Task: estimate the HSE06 result for VCuPd2 (P4/mmm) (remark: doubtful: the cell and its end members may not have kept one structure).
Answer: excess enthalpy over a mechanical mixture of P4/mmm VCu3 and P4/mmm VPd3 -102.0 meV per atom